First-principles data

When C5H6N2OS in P21/c, No. 14 is calculated with r²SCAN+rVV10 shifted to the HSE06 gap, the refractive index at 589 nm (at 41° from a) is 1.59, the refractive index at 589 nm (along b) is 2.06 and the refractive index at 589 nm (at 41° from c) is 2.11.